We ran r²SCAN on Ni on Mg's site in MgZn3Se4 (P-43m) (an ordered alloy) and found that its nearest-neighbor Ni-Se distance (charge state +1) is 2.38 Å, its off-center displacement of Ni (charge state +1) is 0.01 Å, its nearest-neighbor Ni-Se distance (charge state 0) is 2.41 Å, its off-center displacement of Ni (charge state 0) is 0.14 Å, its nearest-neighbor Ni-Se distance (charge state -1) is 2.40 Å and its off-center displacement of Ni (charge state -1) is 0.02 Å.
We ran HSE06 on Ca_Ge in cristobalite-like GeSe2 (I-42d) (remark: the host's gap may be too narrow) and found that its (2−/0) level relative to the valence band maximum is 1.26 eV and its (2−/0) level's depth below the conduction band minimum is 1.18 eV.
We ran r2SCAN-D4/SMD//B3LYP-D4 with 12 explicit outer waters on the aqueous equilibrium [Zn(H2O)6]²⁺ + C7H3NO4²⁻ ⇌ [Zn(C7H3NO4)(H2O)3] + 3 H2O (ligand, in any protonation state: dipicolinate) (remark: the same calculation in ωB97M-V/SMD missed its lab check; the method's mean absolute error on like measurements is 2.9 log units; a structure keeps a stray imaginary mode) and found that its log K for binding at 25 °C is 12.6.
When the reaction Fe* + 2 HCl(g) + 2 PMe3(g) → FeCl2(PMe3)2(g) + H2(g) at the added Fe atom (originally bonded to 4 Fe) on adatom on Fe(110) (cell area 1.44 nm²) is calculated with rev-vdW-DF2//r2SCAN+rVV10 (remark: not checked against measurements), the overall reaction energy per removed atom is -2.43 eV.
When gaseous BHFCl (name: chlorofluoroborane) is calculated with G0W0@ωB97X-D3(BJ)//ωB97X-D3(BJ), the electron binding energy of occupied level 7, numbered downward from the highest with degenerate levels taken together is 20.0 eV.
We ran LAK on r2SCAN geometries on an O atom (bonded to 1 In and 2 Ga; 3.56 Å from the defect) at interstitial H (charge -1; as H on metal; nearest metals Ga at 1.7 Å, In at 1.8 Å, Zn at 3.0 Å, In at 3.0 Å and Zn at 3.1 Å) in non-crystalline In–Ga–Zn oxide with [In]:[Ga]:[Zn] = 2:1:2 (remark: such values missed their lab check; a learned potential made the glass; usually not the lowest form at this charge; includes a lasting rearrangement of the glass) and found that its ¹⁷O quadrupole coupling constant (C_Q) is 5.20 MHz.
We ran RPBE//rev-vdW-DF2 on WCl6* + H* -> WCl5* + HCl* on W (110) (remark: this method puts whole depositions too far uphill) and found that its reaction energy relative to isolated adsorbed species, without coadsorbate interactions is -1.04 eV.
When a single H trapped at an O vacancy in amorphous In–Sn–O with an In:Sn cation ratio of 9:1 is calculated with DD-PBE0 (remark: a learned potential made the glass; not checked against measurements; leaves out levels buried in the valence band; some of its traps are shallow in r2SCAN, and may ionise in a larger cell), the σ of the occupied KS defect level over sites, charge -1 is 0.28 eV.
When the reaction AlH3(N(CH3)3)* → AlH2(N(CH3)3)* + H* on Al-terminated Al3Ti(110) precovered with 17.1 Al per nm² (1.4 nm² cell) is calculated with rev-vdW-DF2 (remark: the saddle has no imaginary mode on a rigid slab), the breaking Al-H bond distance at the TS is 2.98 Å, the net atomic Bader charges summed over the adsorbate in the transition state is -1.17 e and the zero-point energy contribution to the forward activation barrier is -0.06 eV.
We ran TASK on V_O near the Al2O3/InP(001) interface (In-terminated InP) (5.8 Å into the amorphous Al2O3 from interface 1, the upper cation-terminated (001) face of InP against Al2O3, at a site bonded to 3 Al) (remark: one site in one model; a metastable level in HSE06; the same calculation in HSE06 missed its lab check) and found that its Et − Ev (+1/0), InP is 1.68 eV.
We ran rev-vdW-DF2 on the band of the C-H stretch of CH3 bonded to Al and Mo (the lower in wavenumber of 2 such; one mode per cell) at the reacting site after the step AlHMe2 → AlMe2* + H* on bare (110)-oriented Mo (simulation cell of 1.1 nm²) (remark: not checked against measurements; the product may have lower forms) and found that its IR intensity per cell with the field normal to the surface is 2.0 km/mol.
We ran HSE06 on C on O's site next to Ca on Zr's site in monoclinic ZrO2 (P21/c) (charge -1, spin 1/2, on the O site with 3 Zr at a mean 2.09 Å, about C1 symmetry, nucleus: O with 4 Zr at 2.12 to 2.27 Å, 2.7 Å from the atom with the most spin) and found that its isotropic hyperfine interaction with the oxygen-17 nucleus is -6.36 MHz, its anisotropic part b of the ¹⁷O hyperfine interaction (A∥ = a_iso + 2b) is -2.00 MHz, its CQ(¹⁷O) is -0.83 MHz, its nuclear quadrupole coupling asymmetry η is 0.35, its local spin population from Voronoi analysis is 0.014 electrons and its integrated s spin density inside the atomic PAW sphere is 0.001 electrons.
When the gas-phase reaction MnCp(CO)2(NMe3) → MnCp(CO)(NMe3) + CO is calculated with ωB97M-V//PBE0-D3(BJ) (remark: this method missed its lab check; unsure, as CCSD(T) disagrees; a ground state's spin is unsure), the ΔG_rxn at 700 K and 1 bar is 5 kJ/mol.
We ran ωB97X-D3(BJ) on the reactant complex for gas-phase abstraction from NbI5 by SiCl3 to give NbI4 and SiCl3I (doublet spin state) and found that its length of the Nb–I bond that is cleaved in the reaction is 2.64 Å, its Nb-I Mayer bond order (bond broken by the reaction) is 1.22, its distance between the Si and I atoms that become bonded in the reaction is 3.60 Å and its MBO(Si–I) for the bond formed during the reaction is 0.06.
When initially bare 4H-SiC(11-20), after adsorbing 11.2 F per nm² (1.07 nm² cell) is calculated with r2SCAN+rVV10 (remark: a rebuilt layer, which a real surface needn't reach; this method missed its lab check on level shifts), the vacuum level shift relative to the unmodified surface, referenced to the electrostatic potential deep in the slab is 1.37 eV.
We ran r²SCAN on a normal As-As bond close to the interface between Al2O3 and the As-terminated GaAs(001) surface (1.0 Å into the GaAs from interface 1, the upper As-terminated (001) face of GaAs against Al2O3, total charge 0, reaction: among the atoms of As-As + HF, a step that breaks As-H and forms As-H) (remark: one path at one site in one model; a more direct path may be much lower; not checked against measurements) and found that its energy of the transition state with respect to the neutral site plus free HF is -0.47 eV.